Simulation summary

Within PBE0-D3(BJ), the gas-phase reaction CH2CHOH → C2H2 + H2O is found to have an abs(ν_imag) at the TS of 1124 1/cm, a transition-state C–H bond length for the bond being broken of 1.627 Å, a transition-state C–O bond length for the bond being broken of 1.624 Å and a forming O-H bond distance at the TS of 1.101 Å.
the gas-phase reaction Al(CH3)2Cp → Al(CH2)Cp + CH4 was studied in PBE0-D3(BJ), where its abs(ν_imag) at the TS equals 1276 1/cm, its transition-state C–H bond length for the bond being broken equals 1.612 Å, its transition-state Al–C bond length for the bond being broken equals 2.319 Å and its forming C-H bond distance at the TS equals 1.33 Å.
Within PBE0-D3(BJ), the gas-phase reaction Ru(EtCp)Et(CO)2 + NH3 → Ru(EtCp)(NH2)(CO)2 + C2H6 is found to have a magnitude of the imaginary vibrational frequency at the first-order saddle point of 1174 1/cm, a length of the N-H bond being cleaved at the first-order saddle point of 1.430 Å, a length of the Ru-C bond being cleaved at the first-order saddle point of 2.395 Å, a transition-state C-H bond length (bond being formed) of 1.300 Å and a transition-state Ru-N bond length (bond being formed) of 2.111 Å.
the gas-phase reaction Nb(NEt2)5 + H2O → Nb(NEt2)4(OH) + HNEt2 was studied in PBE0-D3(BJ), where its magnitude of the imaginary vibrational frequency at the first-order saddle point equals 767 1/cm, its length of the O-H bond being cleaved at the first-order saddle point equals 1.131 Å, its length of the Nb-N bond being cleaved at the first-order saddle point equals 2.278 Å, its transition-state N-H bond length (bond being formed) equals 1.410 Å and its transition-state Nb-O bond length (bond being formed) equals 2.340 Å.
the gas-phase reaction Sn(iPr)(NMe2)3 → SnH(NMe2)3 + propene was studied in PBE0-D3(BJ), where its magnitude of the imaginary vibrational frequency at the first-order saddle point equals 876 1/cm, its length of the C-H bond being cleaved at the first-order saddle point equals 1.770 Å, its length of the Sn-C bond being cleaved at the first-order saddle point equals 2.405 Å and its transition-state Sn-H bond length (bond being formed) equals 1.916 Å.
the gas-phase reaction Sc(OMe)3 + H2O → Sc(OH)(OMe)2 + MeOH was studied in PBE0-D3(BJ), where its magnitude of the imaginary vibrational frequency at the first-order saddle point equals 880 1/cm, its length of the O-H bond being cleaved at the first-order saddle point equals 1.205 Å, its length of the Sc-O bond being cleaved at the first-order saddle point equals 2.082 Å, its transition-state O-H bond length (bond being formed) equals 1.223 Å and its transition-state Sc-O bond length (bond being formed) equals 2.115 Å.
Within PBE0-D3(BJ), the gas-phase reaction SiH3(NSi2H6) → SiH2 + disilazane (NSi2H6: disilylamido) is found to have a magnitude of the imaginary vibrational frequency at the first-order saddle point of 1524 1/cm, a length of the Si-H bond being cleaved at the first-order saddle point of 1.606 Å, a length of the Si-N bond being cleaved at the first-order saddle point of 1.953 Å and a transition-state N-H bond length (bond being formed) of 1.346 Å.
the gas-phase reaction SnH3F → SnH2 + HF was studied in PBE0-D3(BJ), where its magnitude of the imaginary vibrational frequency at the first-order saddle point equals 1339 1/cm, its length of the Sn-H bond being cleaved at the first-order saddle point equals 1.778 Å, its length of the Sn-F bond being cleaved at the first-order saddle point equals 2.170 Å and its transition-state F-H bond length (bond being formed) equals 1.342 Å.
the gas-phase reaction B(OiPr)3 + NH3 → B(NH2)(OiPr)2 + iPrOH was studied in PBE0-D3(BJ), where its magnitude of the imaginary vibrational frequency at the first-order saddle point equals 1290 1/cm, its length of the N-H bond being cleaved at the first-order saddle point equals 1.300 Å, its length of the B-O bond being cleaved at the first-order saddle point equals 1.678 Å, its transition-state O-H bond length (bond being formed) equals 1.197 Å and its transition-state B-N bond length (bond being formed) equals 1.585 Å.
the gas-phase reaction GaMe2(NHEt) → GaMe2(NH2) + C2H4 was studied in PBE0-D3(BJ), where its magnitude of the imaginary vibrational frequency at the first-order saddle point equals 780 1/cm, its length of the C-H bond being cleaved at the first-order saddle point equals 1.784 Å, its length of the N-C bond being cleaved at the first-order saddle point equals 1.551 Å and its transition-state N-H bond length (bond being formed) equals 1.124 Å.
Within PBE0-D3(BJ), the gas-phase reaction HfCp(NMe2)3 + NH3 → Hf(NH2)(NMe2)3 + CpH is found to have a magnitude of the imaginary vibrational frequency at the first-order saddle point of 818 1/cm, a length of the N-H bond being cleaved at the first-order saddle point of 1.493 Å, a length of the Hf-C bond being cleaved at the first-order saddle point of 3.887 Å, a transition-state C-H bond length (bond being formed) of 1.283 Å and a transition-state Hf-N bond length (bond being formed) of 2.157 Å.
Within PBE0-D3(BJ), the gas-phase reaction SnCl3(OMe) → SnHCl3 + HCHO is found to have a magnitude of the imaginary vibrational frequency at the first-order saddle point of 696 1/cm, a length of the C-H bond being cleaved at the first-order saddle point of 1.553 Å, a length of the Sn-O bond being cleaved at the first-order saddle point of 2.237 Å and a transition-state Sn-H bond length (bond being formed) of 1.850 Å.